Copper on the gallium sublattice at the Ga core of an undissociated 60° perfect dislocation in GaAs (F-43m, #216) (Burgers vector 1/2⟨110⟩, line along ⟨110⟩, glide plane (111), core structure: glide set, with a 5/7 ring and a single period, one defect per 16.0 Å of line) was studied in HSE06 on r²SCAN geometries (remark: not checked against measurements), where its equilibrium charge state q at the dislocation core for EF = E_VBM + Eg/2 equals 0.00 e, its lowest-formation-energy charge state in the bulk crystal, EF at midgap equals -2 e, its 0/-2 charge-state transition energy at the dislocation core, referenced to the bulk valence band edge equals 0.72 eV, its ε(0/-1) − E_VBM in the bulk equals 0.12 eV and its ε(-1/-2) − E_VBM in the bulk equals 0.49 eV.
Within HSE06 on r²SCAN geometries, Ti interstitial at the 90° Shockley partial dislocation in Ge (Fd-3m, #227) (Burgers vector 1/6⟨112⟩, line along ⟨110⟩, glide plane (111), core structure: glide set, with the double-period reconstruction, one defect per 16.1 Å of line) (remark: not checked against measurements; an electronic state is unsure) is found to have an equilibrium charge state q at the dislocation core for EF = E_VBM + Eg/2 of 0.00 e, a lowest-formation-energy charge state in the bulk crystal, EF at midgap of 1 e, a +1/0 charge-state transition energy at the dislocation core, referenced to the bulk valence band edge of 0.10 eV and an ε(+2/+1) − E_VBM in the bulk of 0.18 eV.
Within HSE06 on r²SCAN geometries, interstitial O at the Si core of the Frank partial of vacancy type in SiC (P63mc) (4H polytype, Burgers vector 1/4[0001], line along ⟨11-20⟩, fault plane (0001), lowest core structure found, one defect per 12.3 Å of line) (remark: not checked against measurements) is found to have an equilibrium charge state q at the dislocation core for EF = E_VBM + Eg/2 of 0.00 e, a lowest-formation-energy charge state in the bulk crystal, EF at midgap of 0.00 e, a +2/0 charge-state transition energy at the dislocation core, referenced to the bulk valence band edge of 1.14 eV and an ε(0/-2) − E_VBM in the bulk of 2.50 eV.